First-principles data

Ga2In6As4Sb3P (space group Fmm2, orthorhombic) by CAM-B3LYP (remark: doubtful: it includes the strain energy of another functional's geometry) => enthalpy of mixing ΔH_mix from the Pmm2 end members In3GaAs2Sb2 and In3GaAs2P2 4.994 meV per atom